Computed values

[PBEsol ΔSCF on r2SCAN+rVV10 geometries] silicon (100) surface in the 2×1 reconstruction with one hydrogen atom bonded to each dimer atom, C atom (in C9H17HfN2; bonded to 3 H and N; one of 4 alike) of the adsorbed product of the step Si-H* + HfCp(NMe2)3 → Si-Hf(C5H5)(NMe2)2* + HNMe2, coverage 0.85 per nm² (remark: its lab check passed, but had no case like this; the product may have lower forms): C 1s BE (vs. E_vac of the adsorbate-free surface, one-point calibration to experiment) = 290.69 eV
[r2SCAN ΔSCF on r2SCAN+rVV10 geometries] pristine Ru(0001), C atom (in C5H7CuO2; bonded to 3 H and C; C-C 1.50 Å) of the adsorbed product of the step Cu(acac)2 → Cu(acac)* + acac*, coverage 0.99 per nm² (remark: its lab check passed, but had no case like this; the product may have lower forms): C 1s binding energy (referenced to the Fermi level, calibrated to one measured line) = 285.01 eV
[r2SCAN ΔSCF on r2SCAN+rVV10 geometries] hydroxylated monoclinic HfO2(-111), with 2.3 terminal OH and 2.3 bridging OH per nm², C atom (in C2H6HfO2; bonded to 3 H and O; C-O 1.40 Å) of the adsorbed product of the step O-H* + O-Hf(OMe)3* → (O)2Hf(OMe)2* + MeOH (earlier: Hf(OMe)4 monomer binds at O-H and loses OMe as MeOH), coverage 0.76 per nm² (remark: its lab check passed, but had no case like this; the product may have lower forms): C 1s BE (vs. E_vac of the adsorbate-free surface, one-point calibration to experiment) = 291.82 eV
[HSE06 ΔSCF on r2SCAN+rVV10 geometries] α-cristobalite SiO2(101) surface with 4.9 single silanol groups per nm², C atom (in C2H7AlN; bonded to 2 H, C and Al) of the adsorbed product of the step O-AlEt2* + NH3 → O-AlEt(NH2)* + C2H6 (earlier: AlEt3 monomer binds at O-H and loses Et as C2H6), coverage 0.61 per nm² (remark: its lab check passed, but had no case like this; the product may have lower forms): C 1s BE (vs. E_vac of the adsorbate-free surface, one-point calibration to experiment) = 289.04 eV